DFT results

## YScInN3 (space group I4mm), neutral Sc-site vacancy, 30-atom supercell, referenced to the pure elements
PET-OMat-S (machine-learned potential) results
E_form: 8.13 eV